We ran PBE0-D3(BJ)//ωB97X-D3(BJ) on the gas-phase dissociative electron attachment e⁻ + ZrCl(OH)3 → Zr(OH)3⁻ + Cl (remark: not checked against measurements) and found that its thermochemical onset at 0 K is 4.88 eV.
We ran PBE0-D3(BJ)//ωB97X-D3(BJ) on the gas-phase dissociative ionization e⁻ + SnCl(NMe2) → Sn(NMe2)⁺ + Cl + 2 e⁻ (remark: not checked against measurements) and found that its thermochemical onset at 0 K is 10.46 eV.